First-principles data

At the DFT (r2SCAN) level, Ba2AuIn5 in No. 63 shows a 5p orbital population per In atom (occupied states) of 2.3 and a mean energy of the filled indium 5p states measured from the Fermi level of -2.68 eV.
At the r2SCAN+U+rVV10 level, CsGe2VBr8 in P-3 shows a closest Ge–Br contact distance of 2.43 Å, a closest V–Br contact distance of 2.55 Å and a closest Cs–Br contact distance of 3.66 Å.
According to DFT (r2SCAN), Sr2LaIrO6 in No. 12 has a C46 of -20.0 GPa.
According to DFT (r2SCAN), LiMnUS4 in No. 74 has a magnitude of m_s(Mn) with SOC of 4.26 μB, a magnitude of m_s(U) with SOC of 1.26 μB and a total m_s (with SOC) of 5.93 μB per formula unit.
At the r2SCAN+rVV10 level, GaSeCl in No. 31 shows a CBM effective mass of 0.35 m₀.
According to hybrid DFT (HSE06), CeHIBr in No. 164 has a calculated band-gap energy of 3.8 eV.
According to r2SCAN + SOC, Fe2CoAl in No. 216 has a magnetic polarization J (spin only) of 1.53 T.
At the DFT (r2SCAN) level, Y6IrO12 in No. 148 shows a highest spin moment in any atom-centred sphere of 1.22 μB.
At the r2SCAN+rVV10 level, Ti2Te3 in R-3c shows an intraband plasma frequency of 0.87 eV, an rms Fermi velocity ⟨v_F²⟩^(1/2) of 1.49 ×10⁵ m/s, a product of resistivity and mean free path of 104 ×10⁻¹⁶ Ω m², a plasma frequency along the direction where it is lowest of 0.76 eV, a largest principal plasma frequency of 1.06 eV and a ρ × λ (best axis) of 71.9 ×10⁻¹⁶ Ω m².
According to DFT (r2SCAN), ordered BaZnSn0.5Si0.5 in No. 187 has an interband contribution to ε_2 at 0.5 eV of 10, an interband contribution to ε_2 at 0.75 eV of 11, an interband contribution to ε_2 at 1 eV of 7.9, an interband contribution to ε_2 at 1.25 eV of 23, an interband contribution to ε_2 at 1.5 eV of 18 and an interband contribution to ε_2 at 2 eV of 12.
According to DFT (r2SCAN), GaCr3VSe8 in No. 160 has a 4s orbital population per Ga atom (occupied states) of 1.1, a mean energy of the filled gallium 4s states measured from the Fermi level of -7.99 eV, a 4p orbital population per Ga atom (occupied states) of 1.7, a 3d orbital population per Cr atom (occupied states) of 4.8, a mean energy of the filled chromium 3d states measured from the Fermi level of -2.50 eV and a 3d orbital population per V atom (occupied states) of 3.7.
At the DFT (r2SCAN) level, Ba2PdAu3In4 in No. 115 shows a N(E_F) of 0.53 per eV per atom.
According to DFT (r2SCAN), Rb2Hg2IrO6 in No. 2 has a 2p orbital population per O atom (occupied states) of 5.0 and an occupied O 2p band center relative to the valence band maximum of -2.78 eV.
According to DFT (r2SCAN), Ba2CuHgO4 in No. 123 has a magnetic moment per atom of 0.0 Bohr magnetons per atom.
According to r2SCAN+rVV10, Tl4Ta2Se11 in No. 2 has a mean Tl Bader volume of 29.8 Å³, a mean Ta Bader volume of 13.1 Å³ and a mean Se Bader volume of 30.3 Å³.
According to hybrid DFT (HSE06), CmHCl2 in No. 160 has a calculated E_g (direct) of 4.98 eV and a calculated E_g (with SOC) of 4.55 eV.